DFT results

[PBEsol on rescaled r2SCAN geometries] VC (space group Fm-3m), O trapped at a vacancy of V, O next to 5 V, host C displaced off the lattice sites (remark: not checked against measurements; run without spin, though r2SCAN would give the crystal moments; the lone vacancy reconstructs, with host C displaced off the lattice sites): binding energy E_b between the vacancy and the O interstitial (zero-point vibrations omitted, positive if binding is favourable) = 3.54 eV, zero-point-corrected vacancy binding energy E_bind of interstitial O (ZPE from r2SCAN, positive when binding is favorable) = 3.53 eV
[PBEsol on rescaled r2SCAN geometries] AlNTi2 (space group P63/mmc, #194), oxygen trapped by the titanium vacancy, O with 3 Al and 1 Ti neighbors (remark: not checked against measurements): binding energy E_b between the vacancy and the O interstitial (zero-point vibrations omitted, positive if binding is favourable) = 0.13 eV, zero-point-corrected vacancy binding energy E_bind of interstitial O (ZPE from r2SCAN, positive when binding is favorable) = 0.12 eV